Simulation summary

crystal & space group & system & method & remark & result \\
\hline
NbPt2S4Te2 & C2/m & on the lattice of VPt2S4Te2 & HSE06+D3(BJ) & - & density of states within about 0.2 eV of the Fermi energy 0.197 states/eV per atom \\
Ga$_{3}$PBiSb & P3m1 & - & PET-OMat-S (machine-learned potential) & - & modulus of rigidity (Hill average) 25.73 GPa; aggregate Young's modulus Y (VRH) 64.97 GPa; single-crystal elastic constant C11 82.05 GPa; single-crystal elastic constant C12 30.02 GPa; single-crystal elastic constant C13 22.91 GPa; single-crystal elastic constant C33 95.29 GPa \\
AuZnRbTe$_{2}$ & Cmme & - & hybrid DFT (HSE06) & - & computed bandgap 2.2 eV \\
Pb$_{3}$Sn$_{2}$Se$_{3}$Te$_{2}$ & R$\bar{3}$m & - & PET-MAD-S 1.6 (machine-learned potential) & without LO-TO splitting & ω$_{max}$(Γ) 156 cm-1 \\
C$_{4}$H$_{7}$I$_{2}$NS$_{2}$ & Cc & - & PBEsol+D3 & - & directionally averaged hole effective mass (harmonic mean) 2.204 m_e \\
Cr$_{2}$Lu$_{2}$C$_{3}$ & C2/m & - & DFT (r2SCAN) & - & computed bandgap 0.0 eV \\
Ni$_{3}$Ba$_{2}$O$_{5}$ & Immm & with the lattice vectors of Ba$_{2}$Cu$_{3}$O$_{5}$ & DFT (r2SCAN) & - & nearest-neighbor distance averaged over all atoms 2.127 angstrom; mean distance between the Ni site and its first-shell neighbors 2.015 angstrom \\
Hg$_{4}$Cd$_{2}$Se$_{3}$Te$_{3}$ & P3m1 & - & DFT (LDA) & doubtful: it includes the strain energy of another functional's geometry & formation energy from the elements -0.3 eV atom⁻¹ \\
Pb4SSeTe2 & Imma & +3% shear strain between [010] and [001] & DFT (PBEsol) & doubtful: the gap is so narrow that the bands may be inverted & directionally averaged hole effective mass (harmonic mean) 0.104 m_e \\
PdPt$_{4}$MgSb & P4/mmm & +0.75% equibiaxial strain in (001) & SCAN & - & density of states within about 0.2 eV of the Fermi energy 0.379 states/eV per atom \\
SnHf$_{2}$S$_{4}$Se$_{2}$ & P3m1 & external pressure of 0.5 GPa & HSE12s & - & computed bandgap 1.3 eV \\
Nb5Mn4Ni & P4/mmm & - & PET-OMat-S (machine-learned potential) & - & incompressibility 198 GPa \\
ZnSn$_{3}$S$_{4}$ & Pm$\bar{3}$m & - & PET-OMat-S (machine-learned potential) & without LO-TO splitting & ω$_{max}$(Γ) 126 cm-1 \\
Ni$_{2}$PuSi$_{2}$ & I4/mmm & - & DFT (LDA) & - & density of states within about 0.4 eV of the Fermi energy 1.688 states/eV per atom; largest on-site spin moment 4.603 μ_B \\
Sb$_{8}$S$_{9}$ & R$\bar{3}$m & -0.8% strain applied along the [1$\bar{1}$00] axis & rev-vdW-DF2 & - & mean atomic volume 25 A^3/atom \\
CdHgSeTe & Pmm2 & +2% biaxial strain in the (010) plane & LAK & - & mean atomic volume 35 A^3/atom \\
Zn$_{3}$Mg$_{3}$S$_{2}$Se$_{4}$ & P3m1 & external pressure of 1 GPa & WC & - & directionally averaged hole effective mass (harmonic mean) 0.425 m_e \\
Al$_{3}$Ga$_{4}$P$_{6}$As & R3m & -0.5% equibiaxial strain in (10$\bar{1}$0) & DFT (PBEsol) & - & mean atomic volume 20 A^3/atom \\
Ni$_{5}$Pd & C2/m & - & MACE-MPA-0 (machine-learned potential) & - & formation energy from the elements 0.0 eV atom⁻¹ \\
CsScTe$_{2}$O$_{8}$ & P$\bar{3}$m1 & - & DFT (PBEsol) & doubtful & directionally averaged hole effective mass (harmonic mean) 2.822 m_e \\
AlPd$_{3}$CoNi & P$\bar{6}$m2 & - & PET-OMat-S (machine-learned potential) & - & single-crystal elastic constant C44 19.79 GPa; Voigt-Reuss-Hill Poisson ratio ν$_{VRH}$ 0.379; polycrystalline P-wave velocity 4.794 km/s; polycrystalline shear wave velocity 2.118 km/s; Debye temperature derived from elastic moduli 297.0 K \\
Rh$_{7}$W & Fm$\bar{3}$m & - & DFT (r2SCAN) & - & incompressibility 296 GPa \\
HfZr2S5Te & P1 & P1 order with 56% unlike pairs & B1WC & doubtful: it includes the strain energy of another functional's geometry & configurational energy relative to the ordered P1 structure containing 67% unlike pairs 0.495 meV per atom \\
CrRuGa & P3m1 & - & MS2 & doubtful: it includes the strain energy of another functional's geometry & formation energy from the elements -0.1 eV atom⁻¹ \\
HfZrTi2O8 & Cm & -0.8% biaxial strain in the (001) plane & DFT (r2SCAN) & - & maximum first-shell Zr–neighbour separation r$_{max}$ 2.141 angstrom; out-of-plane strain ε$_{⊥}$ for the (001) orientation 0.773 % \\
Ca4SbS2Cl & I4/mmm & - & hybrid DFT (HSE06) & - & computed bandgap 2.0 eV \\
cubic NaBaTiBiO6 & F-43m, cubic & - & SCAN+rVV10 & doubtful & directionally averaged hole effective mass (harmonic mean) 1.320 m_e \\
Mg$_{4}$Hg$_{2}$S$_{3}$Se$_{3}$ & P3m1 & - & MACE-MPA-0+D3(BJ) (machine-learned potential) & - & formation energy from the elements -1.0 eV atom⁻¹ \\
SiHF$_{3}$ & P6$_{3}$ & external pressure of 2 GPa & rVV10 & - & mean atomic volume 12 A^3/atom \\
F & R$\bar{3}$m & external pressure of 2 GPa & SevenNet-0+D3(BJ) (machine-learned potential) & - & mean atomic volume 14 A^3/atom \\
AlCdAsTe & R3m & with the lattice vectors of CdAlSbTe & hybrid DFT (HSE06) & - & computed bandgap 0.5 eV \\
BiTi & P2$_{1}$3 & - & PET-OMAD-S (machine-learned potential) & - & mean atomic volume 21 A^3/atom \\